Task: estimate the r2SCAN on HSE06 geometries result for C on N's site next to a vacancy of B in h-BN (P63/mmc) (at the measured lattice, charge -1, spin 1/2, about C1 symmetry, nucleus: B with 2 N at 1.40 to 1.45 Å and 1 C at 1.56 Å, 1.56 Å from the atom with the most spin) (remark: a lower, rearranged state exists; in a test radical the isotropic part was over 25% off the all-electron value).
Answer: isotropic ¹¹B hyperfine coupling a -17.6 MHz and axial ¹¹B hyperfine coupling b (A∥ = a + 2b) 3.11 MHz

Q: What does HSE06 give for B at the Si position neighboring a K interstitial in alpha-quartz SiO₂ (#154) (charge +1, spin 1/2, about C1 symmetry, nucleus: B with 3 O at 1.35 to 1.38 Å, part of the defect, 2.79 Å from the atom with the most spin) (remark: in a test radical the isotropic part was over 25% off the all-electron value)?
A: The isotropic ¹¹B hyperfine coupling a is -0.32 MHz and the axial ¹¹B hyperfine coupling b (A∥ = a + 2b) is 1.01 MHz.

Q: What does r2SCAN on HSE06 geometries give for B at the Si position neighboring antisite N on the O sublattice in sinoite (Si₂N₂O) (charge -1, spin 1/2, about C1 symmetry, nucleus: B with 4 N at 1.51 to 1.60 Å, part of the defect, 1.51 Å from the atom with the most spin) (remark: in a test radical the isotropic part was over 25% off the all-electron value)?
A: The isotropic ¹¹B hyperfine coupling a is -26.9 MHz and the axial ¹¹B hyperfine coupling b (A∥ = a + 2b) is 2.75 MHz.

Q: What does DD-PBE0 on HSE06 geometries give for B at the Ga position neighboring antisite Ga on the As sublattice in GaAs (charge -1, spin 1/2, about Cs symmetry, nucleus: B with 1 Ga at 2.12 Å and 3 As at 2.15 Å, part of the defect, 2.12 Å from the atom with the most spin)?
A: The isotropic ¹¹B hyperfine coupling a is -7.59 MHz, the axial ¹¹B hyperfine coupling b (A∥ = a + 2b) is -0.21 MHz, the quadrupole coupling eQVzz/h of ¹¹B is -1.23 MHz and the net spin on the atom (in its Voronoi cell) is -0.001 electrons.

Task: estimate the HSE06 result for B at the C position neighboring a F interstitial in 4H-SiC (#186) (4H polytype, charge -1, spin 1/2, on the quasi-cubic site of C, about Cs symmetry, nucleus: B with 4 Si at 1.91 to 2.03 Å and 1 F at 2.14 Å, part of the defect and with the most spin) (remark: this charge is never the stable one; in a test radical the isotropic part was over 25% off the all-electron value).
Answer: isotropic ¹¹B hyperfine coupling a 28.2 MHz and axial ¹¹B hyperfine coupling b (A∥ = a + 2b) 30.1 MHz

Task: estimate the HSE06 result for B on C's site next to interstitial C in C (Fd-3m) (charge 0, spin 1/2, about Cs symmetry, nucleus: B with 5 C at 1.54 to 1.89 Å, part of the defect, 1.54 Å from the atom with the most spin) (remark: in a test radical the isotropic part was over 25% off the all-electron value).
Answer: isotropic ¹¹B hyperfine coupling a -16.5 MHz and axial ¹¹B hyperfine coupling b (A∥ = a + 2b) 2.15 MHz